Calculated properties

| crystal | symmetry | theory | remark | energy of mixing ΔE_mix (reference states: Ba3Fe2PbO9 and Sr3Fe2PbO9, both in space group P-3m1) [meV per atom] |
|---|---|---|---|---|
| BaSr2Fe2PbO9 | P-3m1 | GGA-PBEsol | doubtful: the cell and its end members may not have kept one structure | 8.819 |